Computed values

1. monoclinic Lu4Li4Na2O9 (C2/m, monoclinic): HSE06 hybrid DFT magnetic moment 0.00 Bohr magnetons per atom
2. triclinic Cs4Hf3O9 (P-1, triclinic): r2SCAN meta-GGA G 19 GPa, elastic modulus 49 GPa
3. triclinic Ni6BaKCs4O12 (P-1, triclinic): r²SCAN+U volume 17.2 Å3/atom
4. orthorhombic ordered Zr0.5Ti0.5 (Pmma, orthorhombic): r2SCAN meta-GGA magnetic moment 0.00 Bohr magnetons per atom
5. tetragonal CoBe3Se4 (I-42m, tetragonal): r2SCAN meta-GGA volume 18.3 Å3/atom
6. triclinic W3O12B2 (P1, triclinic): r²SCAN+U density ρ 6.12 g/cm3
7. monoclinic Mg6SeS5 (C2/m, monoclinic): HSE06 hybrid DFT 300 K lattice thermal conductivity (LTC) along a from the Peierls–Boltzmann equation using HSE06 6.02 W/m-K, κ_L along b at 300 K (BTE, HSE06) 5.67 W/m-K, lattice thermal conductivity along the c axis at 300 K (BTE, HSE06) 6.07 W/m-K, phonon mean free path at 50% cumulative lattice thermal conductivity at 300 K (BTE, HSE06) 38.1 nm, directionally averaged lattice thermal conductivity κ_L of the isotopically pure crystal at 300 K from the HSE06 phonon BTE 5.92 W/m-K, proportion of heat-carrying phonon scattering due to 4-phonon interactions at 300 K (Peierls-Boltzmann equation, HSE06 hybrid functional) 10.4 %
8. Sb2Te3 (P63mc), temperature: 600, bands: hse06, carriers: holes, doping: 19: phonons at Γ and the response to a field (r²SCAN+rVV10) static dielectric constant used in AMSET 119.3, effective polar phonon frequency in energy units 18 meV